Calculated properties

Al-terminated CsCl-type NiAl(100) under a thin melt-quenched Al2O3 layer, layer loading 50 atoms per square nanometre, mean of 2 model structures, 131 Å² cell in plane by r²SCAN (remark: a learned potential made the layer) -> mean aluminum–aluminum bond length between added atoms and the underlying surface 2.73 Å, mean length of the Al–O bonds joining the added atoms to the substrate 1.87 Å, mean length of the Ni–Al bonds joining the added atoms to the substrate 2.73 Å